Simulation summary

LaBr2Cl (Cmcm) was studied in hybrid DFT (HSE06), where its bulk elastic modulus equals 10 GPa. Within DFT (LDA), SnSi2CGe2 (I-4m2) is found to have an enthalpy of formation of 0.4 eV atom⁻¹.